Computed values

Co [Fm-3m], (111) facet, 12.0 Å film by PW91 (remark: doubtful: it includes the strain energy of another functional's geometry) → surface energy 2.05 J/m2 [expt.: Co (Fm-3m): mean surface energy 2.282 J/m² (high temperature, near melting point)]
TiPt3SSe7 [Pm], Cl incorporated on the Se sublattice (site 2 of 7), 1 in 14 by r²SCAN+D3(BJ) → substitution energy E_sub 0.54 eV